{"formula": "zinc-blende Si0.5Sn0.5", "xc": "GFN1-xTB (tight binding)", "energy difference ΔE with respect to the P-3m1 phase [meV/atom]": 103.7}